DFT results

[r²SCAN] PtRhScY in P4mm, (110) facet, t_film = 4.7 Å: ⟨dNN⟩ = 2.638 Å, slab thickness between the outermost nuclei = 2.573 Å, shortest nearest-neighbor distance = 2.544 Å
[rVV10] RhPCl2 in P3m1, sheet, 1 layer (remark: doubtful): ionization potential (IP) = 7.24 eV
[HSE06+D3(BJ)] Sn3Ge2Se10 in C2/m: computed minimum direct band gap = 0.861 eV
[r²SCAN] KTaO3 in Pm-3m: longitudinal sound speed in the polycrystalline material = 7.476 km s⁻¹, vt (polycrystal) = 4.397 km s⁻¹, θD^el = 620.9 K; vs experiment: Debye temperature = 311 K (single crystal)